Computed values

formula, system, theory, remark, energy (enthalpy) relative to Ab Bc stacking [meV per unit cell], interlayer spacing between the facing atomic planes [Å]
a parallel bilayer of BN in Ab Ab stacking, "under a vertical pressure of 1 GPa, sites lettered from the bottom, anions in capitals", r2SCAN+rVV10, not checked against measurements, 37.57, 3.474